trigonal Ba3SrTa2O9 (P-3m1, trigonal), +2.4% (10-10) biaxial strain, out-of-plane dimension fixed by PET-OMat-S (machine-learned potential) => strain energy 10.71 meV/atom, half-trace of the in-plane stress tensor (compression negative) 4.128 GPa
Zr2InN MAX phase, uniaxially strained by +0.75% along [0001] by PBEsol => lowest q = 0 optical phonon frequency ν_opt (minus sign if imaginary) 64.82 cm⁻¹
tetragonal scheelite bismuth vanadate, -2% (001) biaxial strain by r²SCAN => lowest q = 0 optical phonon frequency ν_opt (minus sign if imaginary) 69.08 cm⁻¹, ⟨ε∞⟩ 6.449, directionally averaged long-wavelength refractive index 2.540, optical anisotropy Δn (ne − no) -0.213; vs lab value: unstrained BiVO4 (phase not stated): refractive index 2.45 (single crystal, at 670 nm, mean refractive index)
monoclinic Y3LuB4 (Cm, monoclinic), -1.6% (001) biaxial strain by MACE-MPA-0 (machine-learned potential) => strain energy 6.061 meV/atom, half-trace of the in-plane stress tensor (compression negative) -3.308 GPa